## Ir7Hg in Fm-3m
PET-OMAD-S (machine-learned potential) results
formation energy per atom: 0.24 eV/atom